crystal, space group, case, functional, remark, result
CHCHC(CC)CHCHCC + O → CCHC(CC)CHCHCC + OH reaction with all species adsorbed on Ru(0001), -, -, optB88-vdW//rev-vdW-DF2, not checked against measurements, reaction energy with each species adsorbed separately 0.40 eV
InGaZnO4 (indium gallium zinc oxide), "P2/m, no. 10", "oxygen divacancy (VO–VO), cation-ordered cell, pair of O sites: 2 Ga + 2 Zn neighbours, average bond length 1.99 Å, and 2 Ga + 2 Zn neighbours, average bond length 1.99 Å, M = 1 μB at charge +1, M = 0 μB at charge 0, metastable structure in charge state +1", r2SCAN, one charge is never the lowest (negative U); this method missed its lab check, ε(1+/0) − E_v 1.28 eV; E_c − ε(1+/0) 0.51 eV
gas-phase reaction MoCl(CO)⁻ → MoCl⁻ + CO, -, -, ωB97M-V//ωB97X-D3(BJ), not checked against measurements; a ground state's spin is unsure, dissociation energy D_0 1.50 eV
Si2ON2, Cmc21, B on O's site, HSE06, -, emission linewidth at 300 K for hole capture by the -1 charge state 0.66 eV